Calculated properties

HSE06 ΔSCF on r²SCAN+rVV10 geometries run on monoclinic HfO2(-111) fluorinated to 18.3 F atoms/nm², surface Hf atom (bonded to 4 F and 4 O; 2.2 Å below the adsorbate-free surface's top heavy atom) beside intact adsorbed ZnEt2, 0.76 nm⁻² coverage (remark: its lab check passed, but had no case like this; the surface is metastable, as it has a lower form; its calibration, in a metal, may not carry over; a bond of the surface opens; less sure, as electrons probably drifted into a level that the hole pulls down; less sure for a transition metal in a compound) finished: binding energy E_b of the hafnium 4f7/2 level with respect to the vacuum level of the surface without adsorbates (calibrated to one measured line) = 24.90 eV